{"formula": "monoclinic V2GeAs", "sg": "P21/m, monoclinic", "xc": "r²SCAN", "elastic shear modulus [GPa]": 74, "elastic modulus [GPa]": 174}
{"formula": "TaIr2", "sg": "I41/amd", "xc": "r²SCAN", "elastic shear modulus [GPa]": 148, "elastic modulus [GPa]": 385}
{"formula": "TcAs4", "sg": "P-1", "xc": "HSE", "formation energy [eV atom⁻¹]": -0.25}
{"formula": "monoclinic MoCoPt2", "sg": "P21/m, monoclinic", "xc": "r²SCAN", "highest magnetic moment on any atom [μ_B]": 1.81, "volume magnetization μ0M [T]": 0.00, "Fermi-level spin polarization magnitude [%]": 0.00, "magnetic energy difference ΔE = E_other − EFM (lowest-energy other order) [meV per magnetic atom]": -51}
{"formula": "orthorhombic CrSn2O6", "sg": "Pca21, orthorhombic", "xc": "r²SCAN+U+rVV10", "remark": "the magnetic order is undecided", "highest magnetic moment on any atom [μ_B]": 2.07, "volume magnetization μ0M [T]": 0.24, "Fermi-level spin polarization magnitude [%]": 100, "magnetic energy difference ΔE = E_other − EFM (lowest-energy other order) [meV per magnetic atom]": 0.0}
{"formula": "orthorhombic Mn(BF4)2", "sg": "Pnma, orthorhombic", "xc": "r²SCAN+U", "maximum spin polarization of the current over all directions [%]": 0.00, "maximal altermagnetic spin-splitting energy [eV]": 0.00, "mean altermagnetic spin-splitting energy ⟨ΔE⟩ [eV]": 0.000, "energy gain of the most stable altermagnetic configuration over the lowest non-altermagnetic one [meV per magnetic atom]": -0.2}
{"formula": "hexagonal Zn2AuInO4", "sg": "P-6m2, hexagonal", "xc": "r²SCAN", "formation energy [eV atom⁻¹]": -1.41}
{"formula": "Ca2Gd2O5", "sg": "P63/mmc", "xc": "r²SCAN", "crystal density [g/cm3]": 5.24, "formation energy ΔEcp relative to the most competing phases [meV/atom]": 139, "crystal binding energy relative to isolated atoms [eV atom⁻¹]": 6.29}
{"formula": "triclinic K8MnGa4Al3O16(OH)4", "sg": "P1, triclinic", "xc": "r²SCAN", "formation energy [eV atom⁻¹]": -2.04}
{"formula": "monoclinic Li2YMn2Zr2N6H", "sg": "Cm, monoclinic", "xc": "r²SCAN", "highest magnetic moment on any atom [μ_B]": 3.51, "volume magnetization μ0M [T]": 0.00, "magnetic energy difference ΔE = E_other − EFM (lowest-energy other order) [meV per magnetic atom]": -309}
{"formula": "cubic KNa2P", "sg": "Fm-3m, cubic", "case": "(100) surface", "xc": "r²SCAN", "surface energy [J/m²]": 0.42}
{"formula": "FeNb4Te4", "sg": "P4/mcc", "xc": "r²SCAN", "remark": "the magnetic order is undecided", "net magnetization [μB/atom]": 0.00}